Calculated properties

1. GaPt$_{7}$Ca$_{2}$Si$_{3}$ [I$\bar{4}$m2, No. 119]: DFT (r2SCAN) N(E) within ~0.4 eV of E$_{F}$ 0.266 states/eV per atom
2. RbO$_{2}$F$_{2}$ [C2/m, No. 12]: hybrid DFT (HSE06) theoretical band gap 0.0 eV
3. Al$_{3}$Rh$_{2}$Nb [P4/mmm, No. 123], point defect $\mathrm{Hg_{Al}}$ (8-fold site), 1-in-12 replacement: DFT-PBEsol substitution energy E$_{sub}$ 2.9 eV
4. Co4Pd3Ni3 [P3m1], Zn substituting for Pd (site 3 of 3), 11.1% Zn: DFT (r2SCAN) (remark: doubtful: differences from other cells or methods may come from unequal k-meshes, smearings or other settings) net spin magnetic moment per cell 31.9 μB
5. SnPb$_{2}$S$_{2}$Se (11$\bar{2}$0) [P$\bar{3}$m1, No. 164], 8.4 Å thick film: DFT-PBEsol electron affinity χ 3.5 eV
6. FeAgS$_{2}$O$_{8}$ [C2/m, No. 12], point defect $\mathrm{O_{i}}^{0}$, simulation box of 36 atoms: DFT-PBEsol (remark: not the ground state) theoretical E$_{gap}$ (HOMO-LUMO) 0.184 eV, theoretical largest energy gap near the Fermi level 0.348 eV
7. SnSrF$_{6}$ (001) [Fm$\bar{3}$m, No. 225], 13.1 Å thick film: r2SCAN+D3(BJ) specific surface energy 0.3 J m⁻²
8. Cu$_{3}$TiS$_{4}$ [P$\bar{4}$3m, No. 215], point defect $\mathrm{Se_{S}}$, 1-in-16 replacement: SOGGA N(E) within ~0.4 eV of E$_{F}$ 0.683 states/eV per atom
9. PdZr$_{3}$Hf$_{3}$Sb$_{2}$ [P31m, No. 157], point defect $\mathrm{V_{Hf}}^{0}$, simulation box of 27 atoms: DFT-PBEsol N(E) within ~0.4 eV of E$_{F}$ 0.779 states/eV per atom
10. TaNa$_{2}$CsSe$_{4}$ [I$\bar{4}$2m, No. 121]: DFT-PBEsol theoretical band gap 2.0 eV
11. delta-Al$_{3}$Pd$_{2}$: r2SCAN-L N(E) within ~0.4 eV of E$_{F}$ 0.240 states/eV per atom
12. Hf3VO8 [C2/m], neutral H interstitial, 36-atom cell: PBE0 theoretical E$_{gap}$ (HOMO-LUMO) 2.468 eV, net spin magnetic moment per cell 4 μB, largest local magnetic moment (spin contribution) 1.654 μB